First-principles data

With r²SCAN, we obtain for the La6RhCo(11-20) surface (R-3) (d_slab = 10.1 Å) an electronic DOS in a window of about ±0.2 eV centered on the Fermi energy of 1.150 states/eV per atom. Calculations on SrMg2Cu2Sn2 (R-3m) with r²SCAN yield an electronic DOS in a window of about ±0.2 eV centered on the Fermi energy of 0.218 states/eV per atom. Calculations on the MgNb2Rh3(101) surface (P4/mmm) (d_slab = 11.2 Å) with vdW-DF3-opt2 yield an electronic DOS in a window of about ±0.2 eV centered on the Fermi energy of 0.771 states/eV per atom. Calculations on the SrCuGa2Al(100) surface (I-4m2) (d_slab = 6.3 Å) with GGA-PBEsol (remark: doubtful) yield an electronic DOS in a window of about ±0.2 eV centered on the Fermi energy of 0.466 states/eV per atom. Calculations on the ScHfAg4(101) surface (P4/mmm) (d_slab = 13.0 Å) with r2SCAN+SOC yield an electronic DOS in a window of about ±0.2 eV centered on the Fermi energy of 0.748 states/eV per atom. Calculations on the Ca8PtIn2(001) surface (C2/m) (d_slab = 13.5 Å) with r²SCAN yield an electronic DOS in a window of about ±0.2 eV centered on the Fermi energy of 0.947 states/eV per atom. Calculations on the (001) surface of Au8ZnAl2 (P-1) (13.2 Å film) with GGA-PBEsol yield an electronic DOS in a window of about ±0.2 eV centered on the Fermi energy of 0.333 states/eV per atom. With vdW-DF2, we obtain for a 2D form of NbS2 (R3m) (1-layer-thick film) an electronic DOS in a window of about ±0.2 eV centered on the Fermi energy of 0.777 states/eV per atom. Calculations on WRuB4 (P-6m2) with LDA yield an electronic DOS in a window of about ±0.2 eV centered on the Fermi energy of 0.323 states/eV per atom. Calculations on the Nb4Ru5Ni(110) surface (C2/m) (d_slab = 8.0 Å) with r²SCAN yield an electronic DOS in a window of about ±0.2 eV centered on the Fermi energy of 0.788 states/eV per atom. Calculations on HfFeGe (P4/nmm) with LDA yield an electronic DOS in a window of about ±0.2 eV centered on the Fermi energy of 0.583 states/eV per atom. With GGA-PBEsol, we obtain for the TiTa2Nb6(001) surface (C2/m) (d_slab = 10.0 Å) an electronic DOS in a window of about ±0.2 eV centered on the Fermi energy of 1.458 states/eV per atom. With r2SCAN+SOC, we obtain for the YbZnSn(10-10) surface (P6_3mc) (d_slab = 15.9 Å) (remark: doubtful) an electronic DOS in a window of about ±0.2 eV centered on the Fermi energy of 4.190 states/eV per atom. Calculations on Ba2Pt4InSn (P-3m1) with r²SCAN (remark: doubtful) yield an electronic DOS in a window of about ±0.2 eV centered on the Fermi energy of 0.422 states/eV per atom. With HSE, we obtain for the (100) surface of Ba2Sr6Ca (C2/m) (6.2 Å film) (remark: doubtful) an electronic DOS in a window of about ±0.2 eV centered on the Fermi energy of 1.637 states/eV per atom. With r²SCAN, we obtain for the Ir6Al2B(111) surface (Fm-3m) (d_slab = 13.6 Å) an electronic DOS in a window of about ±0.2 eV centered on the Fermi energy of 0.598 states/eV per atom. Calculations on CaRu2C2 (I4/mmm) with GGA-PBEsol yield an electronic DOS in a window of about ±0.2 eV centered on the Fermi energy of 0.364 states/eV per atom, a Voigt–Reuss–Hill shear modulus of 59.74 GPa, a polycrystalline Young's modulus (Hill) of 153.5 GPa, a c11 of 296.5 GPa, a c12 of 151.3 GPa and a c13 of 45.39 GPa. With HSE, we obtain for HfRu2Si2 (I4/mmm) an electronic DOS in a window of about ±0.2 eV centered on the Fermi energy of 0.240 states/eV per atom. Calculations on RhIn2 (Fm-3m) with HSE yield an electronic DOS in a window of about ±0.2 eV centered on the Fermi energy of 0.424 states/eV per atom and a mean magnitude of the group velocity on the Fermi surface of 10.55 10⁵ m/s. Calculations on the Sr2Ni3(10-10) surface (P-3m1) (d_slab = 14.0 Å) with GGA-PBEsol yield an electronic DOS in a window of about ±0.2 eV centered on the Fermi energy of 1.093 states/eV per atom. Calculations on the (10-10) surface of NiPo (P63/mmc) (7.2 Å film) with HSE12s (remark: doubtful) yield an electronic DOS in a window of about ±0.2 eV centered on the Fermi energy of 0.337 states/eV per atom. Calculations on a 2D form of TiSnSSe3 (Cm) (1-layer-thick film) with rVV10 yield an electronic DOS in a window of about ±0.2 eV centered on the Fermi energy of 0.236 states/eV per atom. Calculations on a slab model of the (101) surface of Ca3La4 (~11 Å slab cut parallel to {771} of the cubic parent structure, with Sr occupying the outermost Ca sites) with GGA-PBEsol yield an electronic DOS in a window of about ±0.2 eV centered on the Fermi energy of 1.520 states/eV per atom. Calculations on the TaRuCo(10-10) surface (P6_3/mmc) (d_slab = 7.3 Å) with r²SCAN yield an electronic DOS in a window of about ±0.2 eV centered on the Fermi energy of 0.475 states/eV per atom, a degree of spin polarisation around E_F of -23.93 % and a highest spin magnetic moment among all atomic sites of 1.443 μB. With LDA, we obtain for the (001) surface of Y2Zr2N3 (C2/m) (16.6 Å film) an electronic DOS in a window of about ±0.2 eV centered on the Fermi energy of 0.568 states/eV per atom. With mBEEF, we obtain for the (0001) surface of Au2In3 (P63/mmc) (13.2 Å film) (remark: doubtful) an electronic DOS in a window of about ±0.2 eV centered on the Fermi energy of 0.351 states/eV per atom. With BEEF-vdW, we obtain for HfTaNb (P3m1) an electronic DOS in a window of about ±0.2 eV centered on the Fermi energy of 1.325 states/eV per atom and a mean magnitude of the group velocity on the Fermi surface of 3.011 10⁵ m/s. With HISS, we obtain for a (0001) film of Zr3In (about 10 Å thick) an electronic DOS in a window of about ±0.2 eV centered on the Fermi energy of 1.137 states/eV per atom. With LDA, we obtain for Fe (R-3m) an electronic DOS in a window of about ±0.2 eV centered on the Fermi energy of 1.296 states/eV per atom and a mean magnitude of the group velocity on the Fermi surface of 3.115 10⁵ m/s. With r²SCAN, we obtain for the RhCo4Al5(101) surface (P4/mmm) (d_slab = 11.2 Å) an electronic DOS in a window of about ±0.2 eV centered on the Fermi energy of 0.332 states/eV per atom, a degree of spin polarisation around E_F of 27.39 % and a highest spin magnetic moment among all atomic sites of 1.806 μB. Calculations on the AgAl(001) surface (P2_1/m) (d_slab = 19.9 Å) with HSEsol yield an electronic DOS in a window of about ±0.2 eV centered on the Fermi energy of 0.221 states/eV per atom. With r²SCAN, we obtain for the SrZnSn2(010) surface (P2_1/m) (d_slab = 6.8 Å) an electronic DOS in a window of about ±0.2 eV centered on the Fermi energy of 0.561 states/eV per atom.